DFT results

Q: What does rev-vdW-DF2 give for TiCp(NH)Cl adsorbed on N/Ti-terminated TiN(100)?
A: The shortest bond from adsorbate Ti to surface N is 2.04 Å, the shortest bond from adsorbate Ti to surface Ti is 2.83 Å, the shortest bond from adsorbate Cl to surface Ti is 2.52 Å, the shortest bond from adsorbate N to surface Ti is 2.02 Å, the longest Ti-C bond length within the adsorbate is 2.42 Å and the longest C-C bond length within the adsorbate is 1.44 Å.